| compound | case | method | result |
|---|---|---|---|
| polar Pca2₁ ZrO<sub>2</sub> containing Y on 6.25% of cation sites together with compensating O-site vacancies on 1.56% of O sites | (111) film, equibiaxial strain +1%, one SQS realization, cell contents Zr<sub>30</sub>Y<sub>2</sub>O<sub>63</sub> | r2SCAN+rVV10 | density 5.877 g/cm³; effective polar phonon frequency 286 cm-1 |
| solid Si2H6S (SMILES [SiH3]S[SiH3]) | molecular crystal, space group Pbcn, 8 formula units per primitive cell | rev-vdW-DF2 | density 1.260 g/cm³; shortest lattice constant 7.918 Å; middle lattice constant 8.639 Å; longest lattice constant 14.529 Å |